Calculated properties

Compound & Space group & System & Theory & Theoretical band gap [eV] \\
\hline
PbHg2Te3 & P-3m1 & at 3 gigapascals & PBEsol+D3(BJ) & 0.0 \\
In3Ag2Co2Sb3 & P3m1 & uniaxial [1-100] strain of -3.6%, laterally clamped & r2SCAN & 0.0 \\
La2YBiTe2 & Imm2 & +1.2% uniaxial strain along [001] & PBEsol & 0.0 \\
Cs4AuH3 & Pmmm & - & HSE06 & 2.5 \\
TiAl3N4 & Pm-3m & in the Al3InN4 lattice & WC & 0.0 \\
Zr3Pd4P4 & I-42m & - & HSE06 & 0.0 \\
Ba2SrY3Ag3Sn3 & Imm2 & - & HSE06 & 0.0 \\
MgLa2VO6 & R-3 & - & HSE06 & 2.8 \\